Simulation summary

## InNbO₄ (indium niobate) (Cmmm)
mBJ results
calculated smallest direct gap: 3.094 eV

## VNbAs2Cl2 (P2/m)
DFT (LDA) results
remark: doubtful: it includes the strain energy of another functional's geometry
formation energy: -0.72 eV per atom